DFT results

CH$_{3}$NCH$_{2}$ on Ni(111) was studied in rev-vdW-DF2, where its closest C(ads)–Ni(surf) contact equals 1.94 Å, its closest N(ads)–Ni(surf) contact equals 1.92 Å, its r(C–H) within the adsorbate equals 1.10 Å and its longest C–N bond in the adsorbed species equals 1.47 Å.

Mo(CO)6 on an initially clean (110) surface of NiAl (not dissociated, surface concentration 1.08E14 cm-2) was studied in rev-vdW-DF2 (remark: at best metastable, as a reacted form is lower in r2SCAN+rVV10), where its shortest bond length between an C atom of the adsorbate and an Ni atom of the surface equals 1.83 Å.